Sc4InN5 in No. 87 by DFT-HSE06 -> theoretical lowest direct bandgap 2.527 eV
InGa2Al2As5 in No. 8, +1% uniaxial strain parallel to [010] by DFT-PBE -> theoretical energy gap 0.55 eV
H2Cd2SiO5 in No. 44 by revTPSS -> orientationally averaged effective hole mass (harmonic average) 2.413 m_0
LaYNb2O8 in I-4 by DFT-PBE -> crystallographic density Dx 5.565 g cm⁻³, average nearest-neighbor distance 1.964 angstrom, a-axis lattice constant 5.323 angstrom, c lattice constant 11.41 angstrom, average Y-site bond length (8 nearest neighbors) 2.404 angstrom
WMoN2 in No. 164, +0.8% (10-10) biaxial strain by DFT-PBE -> near-Fermi-level density of states (DOS, window half-width ≈ 0.2 eV) 0.462 states/eV per atom, average band velocity magnitude at EF 7.114 10⁵ m/s, energy relative to the unstrained structure 2.938 meV/atom, average in-plane stress (σxx + σyy)/2 (tensile > 0) 5.947 GPa
Sc3AlN4 in No. 156, in the In3AlN4 lattice by MACE-MPA-0 (machine-learned potential) -> c44 45.67 GPa, Voigt-Reuss-Hill Poisson ratio ν_VRH 0.281, longitudinal sound speed in the polycrystalline material 7.134 km/s, speed of sound (shear waves, polycrystal) 3.935 km/s, Debye temperature from elastic constants 532.5 K
AsGaAlP3 in No. 156 by PET-OMat-S (machine-learned potential) -> ΔEf -0.16 eV atom⁻¹
ScCl3, sheet by LDA+U -> electron affinity (EA) 4.49 eV
SbAl2P3 in No. 156 by MACE-MPA-0 (machine-learned potential) (remark: doubtful: the cell is unstable against strain in DFT) -> c11 101.3 GPa, c12 55.64 GPa, c13 27.52 GPa, c33 39.61 GPa, c44 -34.74 GPa
WSeTe, sheet by DFT-PBEsol (remark: doubtful) -> effective mass of electrons 0.53 m_0
SnPbGe2 in No. 25, +0.8% uniaxial strain parallel to [001] by DFT-PBE -> near-Fermi-level density of states (DOS, window half-width ≈ 0.2 eV) 0.208 states/eV per atom, energy relative to the unstrained structure 0.176 meV/atom, uniaxial tensile stress (negative in compression) 0.309 GPa
NaMgHBr2 in No. 47, at a pressure of 0.5 GPa by CHGNet 0.3.0 (machine-learned potential) -> atomic volume 22.0 A^3/atom